formula & space group & system & method & remark & surface formation energy [J/m^2] & expt. \\
\hline
WC-type NbN(11-20) & - & d_slab = 5.8 Å & MACE-MPA-0 (machine-learned potential) & - & 2.38 & - \\
ScCsF4(100) & I-4m2, no. 119 & d_slab = 12.2 Å & optB88-vdW & doubtful: it includes the strain energy of another functional's geometry & 0.11 & - \\
WHfO4(101) & P4/mmm, no. 123 & d_slab = 5.7 Å & GGA-PBE & doubtful: it includes the strain energy of another functional's geometry & 0.95 & - \\
rock-salt NbC & Fm-3m & (001) surface, 6.7 Å film & DFT-LDA & doubtful: it includes the strain energy of another functional's geometry & 1.89 & NbC (Fm-3m): mean surface energy = 2.35 J/m² \\
ordered Sn0.5Ge0.5O2(100) & Pmn2_1, no. 31 & d_slab = 9.3 Å & r²SCAN & doubtful: it includes the strain energy of another functional's geometry & 1.96 & - \\
Ta2WCN2 & Amm2 & (010) surface, 17.5 Å film & MACE-MPA-0 (machine-learned potential) & - & 2.36 & - \\
FeNiB2 & Amm2 & (110) surface, 5.2 Å film & CHGNet 0.3.0 (machine-learned potential) & - & 1.17 & - \\
MgSiO3(100) & C2/m, no. 12 & d_slab = 5.2 Å & PBE+D3(BJ) & doubtful: it includes the strain energy of another functional's geometry & 1.30 & - \\